DFT results

[HSE06 on r2SCAN geometries] single interstitial W atom in a-SiO₂, q = 0, average of the lowest-energy sites of the cells (remark: not checked against measurements; a learned potential made the glass): formation energy with μ_W set to the energy of an isolated W atom = -1.88 eV